Calculated properties

r2SCAN+rVV10 run on ClF3 on hydroxylated monoclinic ZrO2(-111) with 4.5 bridging OH per nm², undissociated, 0.75 molecules/nm² (remark: at best metastable, as a reacted form is lower in r2SCAN+rVV10) finished: substrate deformation energy E_def,sub = 0.86 eV, distortion energy of the adsorbate, E_dist,ads = 0.85 eV, interaction energy between the deformed adsorbate and the deformed surface = -3.39 eV, nonlocal correlation contribution to the adsorption energy (dispersion) = -0.29 eV, ZPE change on adsorption = 0.02 eV, highest normal-mode wavenumber of the adsorbate in the harmonic approximation = 579 cm⁻¹